Calculated properties

At the HSE06 level, ZnSiPSb (Cc, monoclinic) shows a computed bandgap energy of 1.48 eV.
According to HLE17, GeMg4O5 (I4/mmm) has a computed bandgap energy of 0.59 eV.
According to r²SCAN, FrKNaAuTe2 (P3m1, trigonal) (lattice fixed to that of FrKAgAuTe2) has a computed bandgap energy of 0.00 eV.
At the r²SCAN level, Cd2HgZnSe4 (Pm, monoclinic) shows a computed bandgap energy of 0.64 eV.